First-principles data

When CuZn2Si (Pmm2) (on the lattice of CuZn2Al) is calculated with HSE12s, the calculated bandgap is 0.0 eV. When tetragonal Ti4SnGeAs2Te4 (No. 121) (at 3 GPa) is calculated with rVV10, the atomic volume is 21 Å³/atom. When CaPdRhP2 (I-4m2) (on the lattice of CaPdNiP2) is calculated with r²SCAN, the calculated bandgap is 0.0 eV. We ran HSE06 on trigonal SnCSi (No. 156) and found that its calculated bandgap is 0.0 eV. We ran PET-OMAD-S (machine-learned potential) on orthorhombic La2ScSn2 (No. 71) and found that its enthalpy of formation is -0.7 eV atom⁻¹. When Cs3KRb2Au3Br3 (Cm) (on the lattice of Cs3KRb2Au3Cl3) is calculated with HSE06, the calculated smallest direct gap is 3.418 eV. When orthorhombic InAl2Sb3 (No. 31) is calculated with PBEsol, the enthalpy of formation is -0.1 eV atom⁻¹. When Nb5Ni (Cmmm) (+2% biaxial strain in the (001) plane, other dimensions held) is calculated with PBEsol, the calculated bandgap is 0.0 eV. Experiment gives unstrained LiTaO3 (R3c) a smallest direct gap of 4.9 eV (298 K). When LiNbO3-type lithium tantalate (-0.8% biaxial strain in the (10-10) plane) is calculated with SCAN0, the calculated smallest direct gap is 6.457 eV. We ran LDA on hexagonal Ti4B2PSe (No. 187) (remark: doubtful: it includes the strain energy of another functional's geometry) and found that its enthalpy of formation is -0.9 eV atom⁻¹. When monoclinic Pb4Cd2S3Se3 (No. 12) is calculated with HSE06, the ρ is 7.394 g/cc, the average nearest-neighbour interatomic distance is 2.846 Å, the lattice parameter a is 18.25 Å, the lattice constant b is 4.165 Å, the lattice constant c is 8.419 Å and the interaxial angle β in the conventional cell is 103.3 deg. When hexagonal VIrCo (No. 194) (+0.75% biaxial strain in the (0001) plane) is calculated with SG4, the atomic volume is 12 Å³/atom.